DFT results

DD-PBE0 on HSE06 geometries run on diamond cubic silicon [Fd-3m], Au on a lattice site adjacent to Ga on a lattice site, charge 0, spin 1, about C3v symmetry, nucleus: Si with 4 Si at 2.35 to 2.36 Å, 5.94 Å from the atom with the most spin, mean of 6 alike (remark: the ground state is unsure) finished: net spin on the atom (in its Voronoi cell) = 0.032 electrons
PBEsol on HSE06 geometries run on m-hafnium oxide, Sr substitutional on Hf adjacent to a Ta substitutional on Hf, charge 0, spin 1/2, about C1 symmetry, nucleus: Sr with 7 O at 2.32 to 2.47 Å, part of the defect, 2.37 Å from the atom with the most spin finished: net spin on the atom (in its Voronoi cell) = 0.018 electrons
DD-PBE0 on HSE06 geometries run on cubic gallium arsenide, O substitutional on As adjacent to H at an interstitial site, charge +1, spin 1/2, about Cs symmetry, nucleus: Ga with 4 As at 2.45 Å, 3.93 Å from the atom with the most spin, mean of 2 alike (remark: this charge is never the stable one) finished: net spin on the atom (in its Voronoi cell) = 0.022 electrons
HSE06 run on ordered Hf0.5Zr0.5O2 [Pc], F substitutional on O adjacent to a Ti substitutional on Hf, polar orthorhombic phase, Hf and Zr in alternate (001) planes, charge -1, spin 1, on the O site with 2 Hf and 1 Zr at a mean 2.11 Å, about C1 symmetry, nucleus: F with 1 Ti at 2.19 Å, 1 Hf at 2.23 Å, 1 Zr at 2.24 Å and 1 O at 2.47 Å, part of the defect, 2.19 Å from the atom with the most spin finished: net spin on the atom (in its Voronoi cell) = 0.034 electrons, net p spin on the atom (in its PAW sphere) = 0.002 electrons
HSE06 run on 4H-SiC [P63mc], B on Si's site next to vanadium (V, which isn't a vacancy) on Si's site, 4H polytype, charge -1, spin 1/2, on the hexagonal site of Si and the quasi-cubic site of Si, about C1 symmetry, nucleus: Si with 4 C at 1.87 to 1.90 Å, 3.2 Å from the atom with the most spin finished: net spin on the atom (in its Voronoi cell) = 0.008 electrons, net s spin on the atom (in its PAW sphere) = 0.003 electrons, net p spin on the atom (in its PAW sphere) = 0.005 electrons
DD-PBE0 on HSE06 geometries run on bixbyite yttrium oxide, Cu substitutional on Y, charge +1, spin 1/2, on the Y site with 6 O at a mean 2.28 Å, about C1 symmetry, nucleus: Y with 6 O at 2.21 to 2.37 Å, 2.37 Å from the atom with the most spin finished: net spin on the atom (in its Voronoi cell) = -0.005 electrons
HSE06 run on zinc-blende Si0.5Ge0.5, P substitutional on Ge adjacent to a P substitutional on Si, an ordered alloy, charge +1, spin 1/2, about C3v symmetry, nucleus: Si with 4 Ge at 2.39 to 2.40 Å, 3.87 Å from the atom with the most spin, mean of 3 alike finished: net spin on the atom (in its Voronoi cell) = 0.019 electrons, net s spin on the atom (in its PAW sphere) = 0.002 electrons, net p spin on the atom (in its PAW sphere) = 0.004 electrons, net d spin on the atom (in its PAW sphere) = 0.001 electrons
r2SCAN on HSE06 geometries run on tetragonal strontium titanate, Tc substitutional on Ti, charge -1, spin 1, about C2h symmetry, nucleus: Ti with 6 O at 1.87 to 2.00 Å, 3.88 Å from the atom with the most spin, mean of 2 alike (remark: some of the distortion may be the host's own) finished: net spin on the atom (in its Voronoi cell) = -0.037 electrons
HSE06 run on cubic indium phosphide [F-43m], Ge substitutional on P, charge 0, spin 1/2, about C1 symmetry, nucleus: P with 4 In at 2.56 to 2.58 Å, 4.19 Å from the atom with the most spin (remark: sensitive to the k-mesh) finished: net spin on the atom (in its Voronoi cell) = 0.073 electrons, net s spin on the atom (in its PAW sphere) = 0.002 electrons, net p spin on the atom (in its PAW sphere) = 0.042 electrons, net d spin on the atom (in its PAW sphere) = 0.001 electrons
PBEsol on HSE06 geometries run on beta-silicon nitride, Nb substitutional on Si, charge -1, spin 1, about Cs symmetry, nucleus: Si with 4 N at 1.67 to 1.73 Å, 3.18 Å from the atom with the most spin finished: net spin on the atom (in its Voronoi cell) = 0.012 electrons
DD-PBE0 on HSE06 geometries run on wurtzite AlN [P63mc], Ge on Al's site next to Hf on Al's site, charge -1, spin 1/2, about Cs symmetry, nucleus: Al with 4 N at 1.86 to 1.90 Å, 3.33 Å from the atom with the most spin, mean of 2 alike finished: net spin on the atom (in its Voronoi cell) = 0.008 electrons
HSE06 run on diamond (carbon), Se on a lattice site, charge +1, spin 1/2, about Cs symmetry, nucleus: Se with 4 C at 1.79 to 1.84 Å, part of the defect and with the most spin finished: net spin on the atom (in its Voronoi cell) = 0.257 electrons, net s spin on the atom (in its PAW sphere) = 0.043 electrons, net p spin on the atom (in its PAW sphere) = 0.098 electrons, net d spin on the atom (in its PAW sphere) = 0.088 electrons
PBEsol on HSE06 geometries run on hafnium silicate [I4_1/amd], Al substitutional on Si adjacent to an Al substitutional on Si, charge -1, spin 1/2, about Cs symmetry, nucleus: Si with 4 O at 1.62 to 1.63 Å, 3.95 Å from the atom with the most spin (remark: this charge is never the stable one) finished: net spin on the atom (in its Voronoi cell) = 0.000 electrons